Simulation summary

KTaO3 [Pm-3m], S substituting for O, 4.17% S / optB88-vdW / theoretical max. energy gap near EF: 1.911 eV / theoretical occupied-unoccupied gap: 1.911 eV [observed: undoped KTaO3 (perovskite, Pm-3m): band gap = 3.6 eV]
cubic Rb2AgNiF6 [Fm-3m] / SevenNet-l3i5 (machine-learned potential) / mean atomic volume: 16 Å3/atom